According to PBEsol, monoclinic In2Sc4O9 [#8] has a ΔH_mix relative to In2O3 (C2/m) and Sc2O3 (C2/m) of 26.29 meV per atom.